Calculated properties

With r²SCAN, we obtain for Ca3Zn5O8 in P3m1 (remark: without LO-TO splitting) a highest phonon wavenumber at q = 0 (without LO–TO splitting) of 619 1/cm.

Calculations on trigonal Ga3NPSb in P3m1 (P = 4 GPa) with HSE06 (remark: without LO-TO splitting) yield a highest phonon wavenumber at q = 0 (without LO–TO splitting) of 606 1/cm.